the reaction Ru(C6H6)(chd)* → Ru(C6H6)* + chd* on Ru(0001) precovered with 7.5 O per nm² (1.59 nm² cell, chd: 1,3-cyclohexadiene) was studied in RPBE//rev-vdW-DF2 (remark: the reactant is unbound in this method, so this means little), where its activation energy from the adsorbed reactant equals 3.74 eV.
the carbon-depositing step CCC* → C2* + C* on the (211) face of rhodium was studied in rev-vdW-DF2 (remark: this method missed its lab check), where its activation energy from the adsorbed reactant equals 1.01 eV.
CpH(ads) → Cp(ads) + H(ads) on Ir(111) was studied in optB88-vdW//rev-vdW-DF2 (remark: the same calculation in rev-vdW-DF2 missed its lab check), where its activation energy from the adsorbed reactant equals 0.70 eV and its transition-state energy referenced to the vapour-phase reactant equals -1.66 eV.
the bond scission of adsorbed CCHCHCHCO that gives CCHCCHCO* and H* on cobalt (0001) was studied in optB88-vdW//rev-vdW-DF2 (remark: the same calculation in rev-vdW-DF2 missed its lab check), where its activation energy from the adsorbed reactant equals 0.67 eV.
Within RPBE//rev-vdW-DF2, AlFI2_ad → AlFI_ad + I_ad on Al-terminated γ-TiAl (110) is found to have an activation energy from the adsorbed reactant of 0.17 eV and a transition-state energy referenced to the vapour-phase reactant of -1.34 eV.
the reaction Ni(acac)* → Ni* + acac* on Al/Ni-terminated NiAl(110) (acac: acetylacetonate) was studied in rev-vdW-DF2 (remark: this method missed its lab check), where its activation energy from the adsorbed reactant equals 0.67 eV.
Within r2SCAN+rVV10//rev-vdW-DF2, the bond scission of adsorbed Mo(OH) that gives MoO* and H* on molybdenum (111) (remark: the same calculation in rev-vdW-DF2 missed its lab check) is found to have an activation energy from the adsorbed reactant of 1.10 eV.
the bond scission of adsorbed BHF that gives BF* and H* on tungsten (110) was studied in r2SCAN+rVV10//rev-vdW-DF2 (remark: the same calculation in rev-vdW-DF2 missed its lab check), where its activation energy from the adsorbed reactant equals 0.09 eV.
CHNH* → CH* + NH* on Si-terminated PtSi(011) (b < a < c) was studied in r2SCAN+rVV10//rev-vdW-DF2 (remark: the same calculation in rev-vdW-DF2 missed its lab check), where its activation energy from the adsorbed reactant equals 2.26 eV.
Within RPBE//rev-vdW-DF2, the elementary step SiClCH3* → SiCH3* + Cl* at the Co/Si-terminated (100) surface of CoSi is found to have an activation energy from the adsorbed reactant of 0.16 eV.
Within r2SCAN+rVV10//rev-vdW-DF2, bond scission in CH3CH2CH2* yielding CH3CHCH2* + H* on hexagonal MoSi2(10-11) terminated by Si atoms (remark: the same calculation in rev-vdW-DF2 missed its lab check; the surface itself rearranges; the barrier may be too low, as DFT didn't follow the whole path) is found to have an activation energy from the adsorbed reactant of 1.31 eV.
the reaction CHCHC* → C2H2* + C* on Ni/Si-terminated NiSi(010) (axes b < a < c) was studied in RPBE//rev-vdW-DF2 (remark: the barrier may be too low, as DFT didn't follow the whole path), where its activation energy from the adsorbed reactant equals 1.32 eV.